DFT results

## monoclinic GdH$_2$NO$_5$ (#4)
r²SCAN+rVV10 results
c$_v$ at 298 K: 0.531 J g⁻¹ K⁻¹